{"formula": "TaZrSi", "sg": "I4/mmm", "xc": "GAM", "atomic volume [Å^3/atom]": 17.5}